Simulation summary

When ScMnCl₆ [C2, monoclinic] is calculated with r²SCAN+U+rVV10, the electron band mass is 3.00 m_0.

When KNi₄P₃O₁₂ [Pnnm, orthorhombic] is calculated with r²SCAN+U, the electron band mass is 15.00 m_0.

When ZnCa₂SbAs [P2₁/m, monoclinic] is calculated with r²SCAN+rVV10, the electron band mass is 0.66 m_0.

We ran DFT-r2SCAN on SiO₂ [P2/c, monoclinic] and found that its electron band mass is 0.64 m_0. As measured, SiO2 (amorphous) has an electron mass of 0.5 m_e (film, tunnelling effective mass, thermally grown thin oxide, Fowler-Nordheim tunnelling).

When UHSeI [R3m, rhombohedral] is calculated with r²SCAN+rVV10, the electron band mass is 2.40 m_0.

When TlTcS₂O₈ [R3̄, rhombohedral] is calculated with DFT-r2SCAN, the electron band mass is 9.70 m_0.

We ran DFT-r2SCAN on InBi₂LiO₆ [R3, rhombohedral] and found that its electron band mass is 1.40 m_0.

We ran r²SCAN+rVV10 on C₁₀H₂₀MgO₁₂ [P1̄, triclinic] and found that its electron band mass is 2.30 m_0.

When RbMgVBr6 [C2] is calculated with r²SCAN+U+rVV10, the electron band mass is 8.00 m_0.

We ran DFT-r2SCAN on SrAlOsO6 [P312] and found that its electron band mass is 8.00 m_0.

When K₄(H₆TeO₆)(P₄O₁₂)·2H₂O [C2/c, monoclinic] is calculated with DFT-r2SCAN, the electron band mass is 1.40 m_0.

When TmTb₃Tl₄S₈ [R3̄m, rhombohedral] is calculated with r²SCAN+rVV10, the electron band mass is 0.99 m_0.

We ran DFT-r2SCAN on VNaCl₂F₄ [C2/m, monoclinic] and found that its electron band mass is 5.90 m_0.

When Al₂Gd₂SrO₇ [I4/mmm, tetragonal] is calculated with DFT-r2SCAN, the electron band mass is 1.40 m_0.

We ran r²SCAN+rVV10 on AlGaZnTe₄ [I4̄, tetragonal] and found that its electron band mass is 0.34 m_0.

We ran DFT-r2SCAN on CuLi₆B₄O₁₀ [P1, triclinic] and found that its electron band mass is 25.00 m_0.